DFT results

formula & space group & system & method & work function [eV] \\
\hline
rhombohedral Ta$_6$Fe$_7$ intermetallic & R$\bar{3}$m & (10$\bar{1}$1) facet, terminated by half a layer of Ta over 2 Fe & r2SCAN & 4.18 \\